Computed values

At the PET-OMat-S (machine-learned potential) level, La2V2Si3 (C2/m) shows a formation energy of -0.30 eV/atom. According to WC, RbAg3Br6 (Cmmm) (remark: doubtful: it includes the strain energy of another functional's geometry) has a formation energy of -0.70 eV/atom. At the rMS-RPBEl level, BaLiSi (P63/mmc) shows a formation energy of -0.14 eV/atom. At the rSCAN level, RbPbAs (P63mc) (remark: doubtful: it includes the strain energy of another functional's geometry) shows a formation energy of -0.45 eV/atom. According to rev-vdW-DF2, TiTaMo5 (Fmm2) (remark: doubtful: it includes the strain energy of another functional's geometry) has a formation energy of -0.06 eV/atom. At the r²SCAN level, Sr2ZnWO6 (I4/m) shows a formation energy of -2.73 eV/atom. At the LDA level, Cs2K2Mg4Sb3As (I4mm) shows a formation energy of -0.64 eV/atom. At the HSE06 level, BaAuO2 (Cmmm) (remark: doubtful: it includes the strain energy of another functional's geometry) shows a formation energy of -1.34 eV/atom. According to SCAN+rVV10, Ru2Al3 (I4/mmm) has a formation energy of -0.88 eV/atom. At the optB88-vdW level, B2NP (P3m1) (remark: doubtful: it includes the strain energy of another functional's geometry) shows a formation energy of 0.01 eV/atom. According to PBEsol, Pb5STe4 (Imm2) has a formation energy of -0.38 eV/atom. At the HSE06 level, Pb2Mo2NO5 (P4/mmm) shows a formation energy of -1.21 eV/atom. According to MS-PBEl, V5In4 (I4/mmm) (remark: doubtful: it includes the strain energy of another functional's geometry) has a formation energy of 0.17 eV/atom. At the r2SCAN+rVV10 level, NiSi2P3 (Cc) (remark: doubtful: it includes the strain energy of another functional's geometry) shows a formation energy of -0.30 eV/atom. According to LDA, Pb2HgS2Cl2 (C2/m) (remark: doubtful: it includes the strain energy of another functional's geometry) has a formation energy of -0.74 eV/atom. At the PBEsol level, CoGe4 (P3121) shows a formation energy of -0.11 eV/atom. According to r2SCAN+D3(BJ), C6H14Cl4CoAs2 (P21/c) has a formation energy of -0.29 eV/atom. As measured, NbNi (phase not stated) has a formation enthalpy of -45.2 kJ/mol, or -0.234 eV/atom. At the TM level, NbNi (Pmma) shows a formation energy of -0.13 eV/atom. According to r²SCAN, Sr2ZrSnO6 (Pmm2) (remark: doubtful) has a formation energy of -3.06 eV/atom. At the r2SCAN+rVV10 level, CdCrF6 (R-3) shows a formation energy of -2.68 eV/atom. At the N12 level, VFe5 (Cmmm) (remark: doubtful) shows a formation energy of -0.07 eV/atom. According to PBEsol, BaScLiTe3 (P21/m) has a formation energy of -1.36 eV/atom. At the r²SCAN level, LiLa2CuO2S2 (P-4m2) shows a formation energy of -2.56 eV/atom. At the PBEsol level, Cs2ScI5 (P4/mmm) shows a formation energy of -1.61 eV/atom. At the MS2 level, HfAuB4 (P6/mmm) shows a formation energy of -0.09 eV/atom. At the PBEsol level, Fe5GaSi2 (I4/mmm) shows a formation energy of -0.39 eV/atom. At the r²SCAN level, ZrTaAu8 (P4/m) shows a formation energy of -0.21 eV/atom. According to LDA, In2Al2STe3 (P3m1) (remark: doubtful: it includes the strain energy of another functional's geometry) has a formation energy of -0.36 eV/atom. At the MS2 level, CaPtP6 (C2/m) (remark: doubtful: it includes the strain energy of another functional's geometry) shows a formation energy of -0.43 eV/atom. At the r2SCAN-L level, Mo2SSe3 (P3m1) (remark: doubtful: it includes the strain energy of another functional's geometry) shows a formation energy of -0.77 eV/atom. According to MACE-MPA-0 (machine-learned potential), BaRh2Sn (R-3m) has a formation energy of -0.45 eV/atom. According to BLYP+D3, SrCaS4 (P4/nbm) (remark: doubtful: it includes the strain energy of another functional's geometry) has a formation energy of -1.73 eV/atom.